Sc-Zr-Al compound ScZr5Al2 [P4/mmm], partner: MgO(001)
functional: r2SCAN+rVV10
adhesion energy per unit area on MgO(001) at the r²SCAN+rVV10 level: 2.00 J/m²

Hf-Zn-Al compound Hf6ZnAl [Fm-3m], partner: MgO(001), face: (0 0 1)
functional: r2SCAN+rVV10
adhesion energy per unit area on MgO(001) at the r²SCAN+rVV10 level: 2.26 J/m²
Wad/W_coh with MgO(001) (r²SCAN+rVV10): 0.52

Re-Zn-Al compound Re20Zn3Al7 [P4/mmm], partner: MgO(001), face: (0 0 1)
functional: r2SCAN+rVV10
adhesion energy per unit area on MgO(001) at the r²SCAN+rVV10 level: 2.85 J/m²
Wad/W_coh with MgO(001) (r²SCAN+rVV10): 0.56

titanium tungsten carbide TiW2C [P4/nmm], partner: MgO(001)
functional: r2SCAN+rVV10
adhesion energy per unit area on MgO(001) at the r²SCAN+rVV10 level: 2.60 J/m²

manganese titanium nitride MnTi3N4 [I4/mmm]
functional: r2SCAN+rVV10
adhesion energy per unit area on MgO(001) at the r²SCAN+rVV10 level: 2.42 J/m²
Wad/W_coh with MgO(001) (r²SCAN+rVV10): 0.80